Simulation summary

1. IrCoNi4Al6 (space group I4mm), neutral Ni-on-Al antisite (next to 6 Al, 2 Co, 2 Ir and 4 Ni), 24-atom cell, from the pure elements: r2SCAN+rVV10 E<sub>f</sub> 1.60 eV
2. orthorhombic strontium digermanide (space group Pnma), neutral V<sub>Ge</sub> (site 2 of 3), 24-atom cell, Ge-rich: TM (remark: doubtful: it includes the strain energy of another functional's geometry) E<sub>f</sub> 1.54 eV
3. tetragonal BaLa<sub>3</sub>Ag<sub>4</sub> (space group P4/mmm), neutral La<sub>Ba</sub>, 32-atom cell, from the pure elements: PET-MAD-S 1.6 (machine-learned potential) E<sub>f</sub> -0.28 eV
4. TaSn2S4Se2 (space group P1), neutral Se vacancy (next to 1 Sn and 2 Ta), 36-atom cell, from the pure elements: r2SCAN+D3(BJ) E<sub>f</sub> 1.84 eV